NbTa2TiC4 in P4mm, (110) slab, 8.8 Å thin film
functional: HSE06
remark: doubtful: it includes the strain energy of another functional's geometry
surface energy σ: 1.65 J m⁻²

SnTaSe4 in C2/m
functional: r2SCAN+D3(BJ)
cell volume per atom: 24.9 Å3/atom

Zr2Pd9Al in P4/mmm, Hf substituting for Zr, 1 in 4
functional: HSE06
DOS near E_F (about ±0.4 eV): 0.169 states/eV per atom

melilite-type Y2Be2SiO7, (100) slab, 7.3 Å thin film
functional: HISS
valence band maximum below the vacuum level: 7.36 eV

In3TiSc12 in P4/mmm, neutral antisite Sc on the In sublattice (site 2 of 2), 32-atom host supercell, chemical potentials taken from the elemental phases
functional: BEEF-vdW
remark: doubtful: it includes the strain energy of another functional's geometry
formation energy: 1.45 eV

Pd2B in Pnnm, (010) surface, 5.1 Å film
functional: HSE06
calculated energy gap: 0.00 eV

NbFeP in Pnma, (010) surface, 7.1 Å film
functional: PBEsol
⟨d_NN⟩: 2.324 Å
slab thickness between the outermost nuclei: 5.493 Å
closest atom–atom distance: 2.206 Å

LaYSc2O6 in Pmn21
functional: HSE06
calculated maximum bandgap in the neighbourhood of the Fermi energy: 6.118 eV
calculated highest occupied to lowest unoccupied eigenvalue gap: 6.118 eV